Crystal	Symmetry	Case	Method	Lowest optical phonon at the zone centre (negative if imaginary) [cm⁻¹]
YAgO	P4/nmm, tetragonal	-	SevenNet-l3i5 (machine-learned potential)	50.94
Cd$_2$Ag$_3$	Immm, orthorhombic	-4.5% strain along [001], no Poisson relaxation	DFT-r2SCAN	53.26